compound; symmetry; theory; result
SnAs2; Pa-3; r2SCAN+rVV10; "wavelength at the reflectance minimum 510 nm; reflectance at the dip 48 %"
C2H8NO6P; P21/c; r2SCAN+rVV10; "mean net atomic charge of C from Bader analysis 0.99 e; mean net atomic charge of H from Bader analysis 0.48 e; mean net atomic charge of P from Bader analysis 3.87 e; mean net atomic charge of O from Bader analysis -1.42 e; mean net atomic charge of N from Bader analysis -1.16 e"
Y2ZrZn3; P-3m1; r2SCAN meta-GGA; incompressibility 76 GPa
Mg2VPd9; P4/mmm; r2SCAN meta-GGA; enthalpy of formation -0.42 eV atom⁻¹
Ca4Pd2Al3; C2/m; r2SCAN meta-GGA; "Ca 3d partial density of states at the Fermi level per eV per Ca atom 0.44; Pd 4d partial density of states at the Fermi level per eV per Pd atom 0.19; Al 3p partial density of states at the Fermi level per eV per Al atom 0.59"
Li3Mn2TaS6; C2/m; r2SCAN meta-GGA; "average Bader volume of Li 3.7 Å³; average Bader volume of Mn 11.1 Å³; average Bader volume of Ta 11.8 Å³; average Bader volume of S 26.8 Å³"
ScNiAl; Pnma; r2SCAN meta-GGA; "rigidity modulus 41.8 GPa; elastic modulus 112 GPa; Poisson's ratio 0.34; theoretical density 4.59 g cm⁻³; bulk modulus 116 GPa; elastic anisotropy (universal index) 1.8"
BaCu(SeO3)2; C2/c; r2SCAN meta-GGA; m_e*[010] 10 m₀
Hf3CoN; Cmcm; r2SCAN meta-GGA; "electric field gradient V_zz at Co 7.03 ×10²¹ V/m²; EFG asymmetry parameter η at the Co site 0.87; absolute value of eQV_zz/h at the cobalt nucleus 71.4 MHz; highest pure quadrupole resonance frequency of cobalt 14.1 MHz; electric field gradient V_zz at N -0.53 ×10²¹ V/m²; EFG asymmetry parameter η at the N site 0.53"
Sc2ZnGa9; P4/mmm; r2SCAN meta-GGA; "real part of the dielectric function at 633 nm -30; absorptive part ε_2 of the complex permittivity for 633 nm light 36"
FeAlF6; R-3; GW (G0W0 from r2SCAN); calculated band gap E_g 6.95 eV
Y2ScGaO; P4/mmm; r2SCAN meta-GGA; "ħω_p (intraband, unscreened) 3.74 eV; unscreened plasma energy (minimum over polarisation directions) 3.68 eV; lowest volume plasmon energy E_p 9.09 eV; −Re(ε)/Im(ε) at a wavelength of 633 nm 0.08; total solar absorptance of an opaque surface 46 %; visible transmittance T_vis at a film thickness of 10 nm 24 %"
La2Ru3; Fdd2; r2SCAN meta-GGA; "ħω_p (intraband, unscreened) 1.61 eV; unscreened plasma energy (minimum over polarisation directions) 1.13 eV; lowest volume plasmon energy E_p 9.82 eV; total solar absorptance of an opaque surface 40 %; visible transmittance T_vis at a film thickness of 10 nm 15 %; width of the hyperbolic region 0.00 eV"
double perovskite Sr2TmSbO6; -; r2SCAN meta-GGA; "average Bader volume of Sr 16.5 Å³; average Bader volume of Tm 11.7 Å³; average Bader volume of Sb 8.7 Å³; average Bader volume of O 14.0 Å³"
Tl2BrCl; Fm-3m; r2SCAN+rVV10 shifted to the HSE06 gap; "α_direct at λ = 589 nm 0.00 per μm; ideal solar cell efficiency for a 0.5 μm thick absorber with direct absorption only 11.2 %"
Na4ScPa3Se8; R-3m; r2SCAN+rVV10; net magnetic moment μ 0.00 μB/atom